[r2SCAN meta-GGA] intermetallic Ti3Mo2Ni (space group P4/mmm, #123): cell volume per atom = 15 Å3/atom
[r²SCAN+U] RaCoTeO6 (space group C2): cell volume per atom = 15 Å3/atom
[r2SCAN meta-GGA] intermetallic MoMn4Zn (space group F-43m, #216): cell volume per atom = 13 Å3/atom
[r2SCAN meta-GGA] CsLiSnO3 (space group P21/m): cell volume per atom = 16 Å3/atom